Calculated properties

Crystal & Symmetry & Functional & Mixing energy relative to Cd$_{4}$Hg$_{2}$S$_{3}$Te$_{3}$ and Cd$_{4}$Zn$_{2}$S$_{3}$Te$_{3}$ in the Cm structure [meV atom⁻¹] \\
\hline
Cd$_{4}$ZnHgS$_{3}$Te$_{3}$ & No. 8 & HSE06 & -4.550 \\